First-principles data

[r2SCAN+rVV10] CoCp2 adsorbed on fluorinated anatase TiO2(101), with 5.2 terminal F and 5.2 bridging F per nm², intact molecule, surface coverage 0.86 nm^-2 (remark: a self-trapped state could be lower; the gap nearly closes, so it's sensitive to the cell and method): nonlocal dispersion component of E_ads = -0.44 eV
[HSE06] c-Si, vanadium interstitial paired with substitutional Au, overall spin moment 2 μB when the defect charge is +2, 1 μB when it is +1 (remark: may be a broken-symmetry spin state): (+2/+1) CTL above the VBM = 0.09 eV, (+2/+1) CTL below the CBM = 1.05 eV